DFT results

Ti$_{2}$SeS (P-6m2) / r2SCAN / formation energy from the elements: -1.4 eV per atom
SiHfCN (P4/mmm) / r2SCAN (remark: doubtful: it includes the strain energy of another functional's geometry) / formation energy from the elements: -0.3 eV per atom
InGaAs$_{2}$ (P3m1) / SevenNet-l3i5 (machine-learned potential) / formation energy from the elements: -0.3 eV per atom
Sr$_{2}$HfZrO$_{6}$ (Pmm2) / PBE (remark: doubtful: it includes the strain energy of another functional's geometry) / formation energy from the elements: -3.5 eV per atom
BaTaIr6Si4 (P6/mmm) / PET-OMat-S (machine-learned potential) / formation energy from the elements: -0.4 eV per atom
CrPS$_{4}$ (C2/m) / rVV10 / formation energy from the elements: -0.5 eV per atom
Ag$_{2}$CO$_{3}$ (C2/m) / PBE / formation energy from the elements: -0.7 eV per atom [measured: Ag2CO3 (P21/m): formation enthalpy = -506.14 kJ/mol (298 K)]
SnReS4 (P2/m) / LDA (remark: doubtful: it includes the strain energy of another functional's geometry) / formation energy from the elements: -0.4 eV per atom
WTiO$_{4}$ (Cmmm) / PBE (remark: doubtful: it includes the strain energy of another functional's geometry) / formation energy from the elements: -2.4 eV per atom
CdZn$_{3}$Se$_{4}$ (P3m1) / PBE / formation energy from the elements: -0.6 eV per atom
YAl$_{2}$InN$_{4}$ (Cmmm) / PET-MAD-S 1.6 (machine-learned potential) / formation energy from the elements: -0.9 eV per atom
Sb2S2Te (I41md) / PBE (remark: doubtful: it relaxed to a cell whose proportions differ from the given one's by over 8%) / formation energy from the elements: -0.1 eV per atom